First-principles data

α-cristobalite SiO2(101) surface with 4.9 single silanols/nm², etch step (*O)2(*S)SiF + CH3F(g) → (*O)2SiF2 + *S(CH3) (CH3F breaking the Si-S back bond; S in place of one of the site's O neighbours), lateral cell size: 1.63 nm²; RPBE//r2SCAN+rVV10 (remark: r2SCAN+rVV10 missed its lab check on barriers); intrinsic activation barrier (referenced to the adsorbed reactants): 1.79 eV; relative TS energy (separated reactants = 0): 1.76 eV
Si(100)-(2×1), with one Cl on each dimer atom, reaction Cl* + GeH4 → H* + GeH3Cl, 1.18 nm² cell; HSE06-D3(BJ)//r2SCAN+rVV10 (remark: r2SCAN+rVV10 missed its lab check on barriers); ΔE‡ (from the adsorbed state): 1.60 eV; E_TS − E(separated reactants): 1.42 eV
amorphous Si3N4 with 4.3 NH2 and 4.3 NH per nm², reaction OctSH → C8H17S* + H* (by S-H scission, opening one of the surface's Si-N bonds; OctSH = 1-octanethiol), 2.33 nm² cell; ωB97M-V//r2SCAN+rVV10 (remark: r2SCAN+rVV10 missed its lab check on barriers; its edge-sharing tetrahedra may be unusually reactive; one patch of a glass that a learned potential made; the slab has a lower form); ΔE‡ (from the adsorbed state): 1.14 eV; E_TS − E(separated reactants): 0.07 eV
hydroxylated m-HfO2(-111) with 2.3 terminal and 2.3 bridging OH groups per nm², reaction O-H* + Ir(acac)3 → O-Ir(acac)2* + Hacac (first ligand exchange), 1.31 nm² simulation cell; RPBE//r2SCAN+rVV10 (remark: r2SCAN+rVV10 missed its lab check on barriers; crowded by its periodic images); transition-state energy relative to the adsorbed state: 1.83 eV; reverse barrier (from the adsorbed state): 1.63 eV
amorphous Al2O3 with 7.2 OH per nm², reaction APTES → C9H22NO3Si* + H* (by N-H scission; APTES = (3-aminopropyl)triethoxysilane), 1.11 nm² cell; ωB97M-V//r2SCAN+rVV10 (remark: r2SCAN+rVV10 missed its lab check on barriers; crowded by its periodic images; one patch of a glass that a learned potential made; the slab has a lower form); ΔE‡ (from the adsorbed state): 1.61 eV; E_TS − E(separated reactants): -0.80 eV
Si(001)-(2×1):H surface, apart from the reacting sites, reaction B2H6(g) → BH3* + BH3(g) (dissociative adsorption; one BH3 stays on the Si atom) at the two atoms of one dimer (bare Si and bare P), 2.36 nm² simulation cell; RPBE//r2SCAN+rVV10 (remark: r2SCAN+rVV10 missed its lab check on barriers; a lower path may exist; no saddle was found); transition-state energy relative to the adsorbed state: 1.08 eV; energetic span of the reaction path, desorption included (largest rise from any state to a later one): 1.25 eV
H-precovered AlN(0001), reaction NH3(g) + H* → NH2* + H2(g) (exchange with a surface group; the molecule's H atom bonds to the surface group's H atom, and the rest of the molecule stays on the surface) at a surface Al atom, θ_H = 0.75 ML, cell area 1.00 nm²; HSE06-D3(BJ)//r2SCAN+rVV10 (remark: not checked against measurements); transition-state energy relative to the adsorbed state: 1.53 eV; saddle-point energy relative to the separated reactants: -1.20 eV; reverse reaction barrier relative to the adsorbed product state: 0.69 eV
H-terminated Si0.75Ge0.25(001)-(2×1) at the in-plane lattice parameter of Si (−1.0% strain), reaction H* + H* → H2(g) (recombinative desorption) at the two atoms of one dimer (Ge-H and Ge-H), 2.36 nm² simulation cell; rev-vdW-DF2//r2SCAN+rVV10 (remark: r2SCAN+rVV10 missed its lab check on barriers; one random arrangement of the alloy); barrier height: 2.01 eV; reverse reaction barrier relative to the adsorbed product state: 0.97 eV
Cu(100) with a terrace H density of 1.0 per nm², etch step *Cu + *H → CuH(g) (the Cu is an adatom, and takes H from the terrace), in-plane supercell area: 1.01 nm2; RPBE//r2SCAN+rVV10 (remark: not checked against measurements; a higher saddle may lie on the way); activation energy barrier: 0.23 eV; activation energy of the reverse reaction, measured from the adsorbed products: 0.06 eV; effective barrier including desorption, defined as the largest rise from any state to a later state: 2.02 eV
W(110) (clean surface), reaction Si(nPr)(OMe)3 → Si(nPr)(OMe)2* + OMe* (Si(nPr)(OMe)3 = trimethoxy(propyl)silane), 1.13 nm² periodic slab model; r2SCAN+rVV10 (remark: this method missed its lab check on barriers; the adsorbed molecule has a nearly broken bond); ΔE‡ (from the adsorbed state): 0.13 eV
Si(001)-(2×1):Cl surface, apart from the reacting sites, reaction C2H2(g) → C2H2* (addition to dangling bonds; one C atom bonds to each site) at the two atoms of one dimer (bare Ge and bare Ge), 2.36 nm² simulation cell; ωB97M-V//r2SCAN+rVV10 (remark: r2SCAN+rVV10 missed its lab check on barriers); transition-state energy relative to the adsorbed state: 0.45 eV; saddle-point energy relative to the separated reactants: -0.36 eV; reverse activation energy: 1.87 eV
hydrogen-terminated Ge(001)-2×1 surface, in-plane strain −1.5% (positive = tensile), reaction H* + H* → H2(g) (recombinative desorption) at the two atoms of one dimer (Ge-H and Ge-H), 2.48 nm² simulation cell; r2SCAN+rVV10 (remark: this method missed its lab check on barriers); barrier height: 2.19 eV; reverse reaction barrier relative to the adsorbed product state: 0.84 eV
F-terminated β-Ga2O3(010) (11.6 F/nm²), ligand transfer F* + Hacac → acac* + HF, which hands acac to a top Ga atom (originally bonded to 3 F and 2 O), in-plane supercell area: 1.37 nm2; ωB97M-V//r2SCAN+rVV10 (remark: r2SCAN+rVV10 missed its lab check on barriers; a lower path may exist; the saddle may be that of another motion; the surface is metastable, as it has a lower form); ΔE‡ relative to the adsorbed state: 0.89 eV; transition-state energy vs. reactants at infinite separation: -1.16 eV; activation energy of the reverse reaction, measured from the adsorbed products: 0.43 eV; effective barrier including desorption, defined as the largest rise from any state to a later state: 1.14 eV
ZrO2 (amorphous), reaction Zr-O + NH3 → Zr-NH2 + H-O of one molecule with one Zr-O bond, for one 2.03 Å Zr–O bond chosen for its low-energy transition state, attacked Zr coordinated by 7 O, leaving O by 3 Zr, Zr–O–Zr angles 106° and 110° to that bond; rev-vdW-DF2 on r2SCAN+rVV10 geometries (remark: barely checked against measurements; a learned potential made the glass; other bonds change too; probably about 0.2 eV too low, to judge by coupled cluster on molecules; the search is unsure in glasses with a metal; includes the molecule's move from another atom, where it may react more easily; the attacked bond doesn't fully break); transition-state energy above the molecule's lowest state beside the bond: 0.55 eV
amorphous InGaZnO4 with 6.9 OH per nm², reaction O-H* + O-Ti(OiPr)3* → (O)2Ti(OiPr)2* + iPrOH (later ligand exchange; following O-H* + Ti(OiPr)4 → O-Ti(OiPr)3* + iPrOH; the grafted Ti is bonded to one O and one OH of the surface), 1.16 nm² cell; RPBE//r2SCAN+rVV10 (remark: r2SCAN+rVV10 missed its lab check on barriers; a higher saddle may lie on the way; one patch of a glass that a learned potential made); barrier height: 0.67 eV; reverse reaction barrier relative to the adsorbed product state: 0.69 eV; energetic span of the reaction path, desorption included (largest rise from any state to a later one): 0.67 eV
Ir(111) with a terrace O density of 3.9 per nm², etch step *IrO + *O → IrO2(g) (the Ir is an adatom, and takes O from the terrace), in-plane supercell area: 1.02 nm2; r2SCAN+rVV10 (remark: not checked against measurements; a higher saddle may lie on the way); activation energy barrier: 0.85 eV; activation energy of the reverse reaction, measured from the adsorbed products: 0.51 eV
clean TiN(100), reaction [C6H6N]* + Ru(tmm)(CO)3 → [C6H6N]Ru(tmm)(CO)2* + CO (Ru(tmm)(CO)3 = tricarbonyl(trimethylenemethane)ruthenium) at a full inhibitor layer of aniline (bound by aniline → C6H6N* + ½ H2; 4.5 per nm²), 1.78 nm² periodic slab model; rev-vdW-DF2//r2SCAN+rVV10 (remark: not checked against measurements; from a constrained structure, not a true saddle; its electronic state is in doubt); ΔE‡ (from the adsorbed state): 5.92 eV
amorphous Si44O66 (SiOₓ, x = 1.5), reaction Si-Si + NH3 → Si-NH2 + H-Si of one molecule with one Si-Si bond, at one 2.34 Å bond picked as typical, with the attacked Si bonded to 2 O and 2 Si, and the leaving Si to 4 Si at angles of 96°, 97° and 104° to the bond; rev-vdW-DF2 on r2SCAN+rVV10 geometries (remark: barely checked against measurements; the glass is a bond-switching model; other bonds change too; probably about 0.2 eV too low, to judge by coupled cluster on molecules; the highest of 2 saddles; includes the molecule's move from another atom, where it may react more easily); transition-state energy above the molecule's lowest state beside the bond: 3.19 eV
Pt(111) (clean surface), reaction RuCpEt(CO)2 → Ru(C5H5)Et(CO)* + CO* (RuCpEt(CO)2 = dicarbonyl(cyclopentadienyl)(ethyl)ruthenium), 1.07 nm² periodic slab model; optB88-vdW//r2SCAN+rVV10 (remark: r2SCAN+rVV10 missed its lab check on barriers; its electronic state is in doubt); ΔE‡ (from the adsorbed state): 0.40 eV; E_TS − E(separated reactants): -1.78 eV
Au(111) with 5.2 Cl per nm² on its terrace, etch step *AuCl + *Cl → AuCl2(g) (the Au is an adatom, and takes Cl from the terrace), 1.16 nm² cell; RPBE//r2SCAN+rVV10 (remark: not checked against measurements); activation energy barrier: 0.38 eV; activation energy of the reverse reaction, measured from the adsorbed products: 1.00 eV